r²SCAN gives an O atom (bonded to 3 Ga; 3.32 Å from the defect) at an O vacancy (charge +2; the missing O was bonded to 3 Ga; nearest metals Ga at 2.2 Å, Ga at 2.4 Å, Ga at 2.7 Å, Ga at 3.4 Å and Ga at 3.5 Å) in amorphous Ga₂O₃ (a-Ga₂O₃) (remark: such values missed their lab check; a learned potential made the glass) a ¹⁷O QCC (C_Q) of 3.26 MHz and an EFG asymmetry parameter η of 0.61.